DFT results

GeSb2Se2Te2 (0001) [R-3m, rhombohedral], film thickness 13.0 Å; PBE (remark: doubtful: it includes the strain energy of another functional's geometry); surface energy 0.17 J/m²
VZrC2 (10-10) [R-3m, rhombohedral], film thickness 5.4 Å; PBEsol; surface energy 3.32 J/m²
elemental tantalum (001) [Im-3m, cubic], film thickness 13.1 Å; PBE (remark: doubtful: it includes the strain energy of another functional's geometry); surface energy 2.49 J/m²; vs lab value: Ta (bcc, Im-3m): mean surface energy = 2.9 J/m² (best value, extrapolated to 0 K)
NbTiB2 (010) [Amm2, orthorhombic], film thickness 8.2 Å; r2SCAN; surface energy 3.71 J/m²
B2 CoFe [Pm-3m], (110) surface, 4.0 Å film; PET-OMat-S (machine-learned potential); surface energy 2.28 J/m²
TiB [Pnma], (001) surface, 11.3 Å film; SevenNet-l3i5 (machine-learned potential); surface energy 2.90 J/m²
CCOC (100) [I4/mmm, tetragonal], film thickness 9.6 Å; PBE; surface energy 0.90 J/m²
A-type Lu2O3 [P-3m1], (0001) surface, 5.7 Å film; rSCAN (remark: doubtful: it includes the strain energy of another functional's geometry); surface energy 0.91 J/m²
AlV [P-6m2], (11-20) surface, 8.2 Å film; PET-OMAD-S (machine-learned potential); surface energy 2.04 J/m²
bismuth selenide iodide (010) [Pnma, orthorhombic], film thickness 8.4 Å; MACE-MPA-0 (machine-learned potential); surface energy 0.19 J/m²
CsCd4P3 [R-3m], (11-20) surface, 10.9 Å film; r²SCAN+D3(BJ)-ATM; surface energy 0.56 J/m²
vacancy-ordered double perovskite cesium hexachlorotellurate(IV), (111)-oriented surface, film thickness 18.1 Å; PBEsol+D3 (remark: doubtful: it includes the strain energy of another functional's geometry); surface energy 0.17 J/m²
SnCrO4 (100) [Cmmm, orthorhombic], film thickness 13.0 Å; PET-OMat-S (machine-learned potential); surface energy 0.96 J/m²
Fe2CoAu [Pmmm], (110) surface, 8.7 Å film; EAM (force field); surface energy 1.43 J/m²
SnGeSeTe (010) [R3m, rhombohedral], film thickness 8.4 Å; PBEsol; surface energy 0.32 J/m²
NiAuLi2O4 (100) [I-4m2, tetragonal], film thickness 6.5 Å; PBE; surface energy 0.28 J/m²
MoFeCuMg [P4mm], (110) surface, 3.7 Å film; PET-OMat-S (machine-learned potential); surface energy 1.43 J/m²
NaSi2N3 (110) [Cmc2_1, orthorhombic], film thickness 4.8 Å; PET-MAD-S 1.6 (machine-learned potential); surface energy 1.45 J/m²
InGaPSb [R3m], (11-20) surface, 4.3 Å film; PET-OMat-S (machine-learned potential); surface energy 0.23 J/m²
C40 TaSi2 [P6222], (0001) surface, 11.0 Å film; LDA (remark: doubtful: it includes the strain energy of another functional's geometry); surface energy 2.84 J/m²
Ni3Fe [Pmmn], (100) surface, 6.0 Å film; PET-OMat-S (machine-learned potential); surface energy 2.08 J/m²
PdPtW (100) [Imm2, orthorhombic], film thickness 6.9 Å; EAM (force field); surface energy 2.31 J/m²
CoNi2Si6 [Immm], (100) surface, 5.7 Å film; LDA (remark: doubtful: it includes the strain energy of another functional's geometry); surface energy 1.92 J/m²
In2AlP2As [P3m1], (11-20) surface, 6.2 Å film; r²SCAN+D3(BJ) (remark: doubtful: it includes the strain energy of another functional's geometry); surface energy 0.92 J/m²
AlCoW (0001) [P3_112, trigonal], film thickness 8.5 Å; PBEsol; surface energy 2.16 J/m²
rock-salt ZrN [Fm-3m], (001) surface, 13.8 Å film; PBEsol (remark: doubtful: it includes the strain energy of another functional's geometry); surface energy 1.60 J/m²
VTiCN [R3m], (11-20) surface, 5.8 Å film; LDA; surface energy 3.38 J/m²
BeLiAs (100) [P4/nmm, tetragonal], film thickness 3.7 Å; MACE-MPA-0 (machine-learned potential); surface energy 0.61 J/m²
ditantalum pentoxide (010) [Cmmm, orthorhombic], film thickness 6.6 Å; SevenNet-0+D3(BJ) (machine-learned potential); surface energy 0.84 J/m²
MnCdTe2 (11-20) [P-3m1, trigonal], film thickness 8.1 Å; MACE-MPA-0 (machine-learned potential); surface energy 0.05 J/m²
GaAl2Sb3 [P3m1], (11-20) surface, 4.4 Å film; PET-MAD-S 1.6 (machine-learned potential); surface energy 0.54 J/m²
GeSiO4 [P21/c], (010) surface, 6.5 Å film; SevenNet-0 (machine-learned potential); surface energy 0.85 J/m²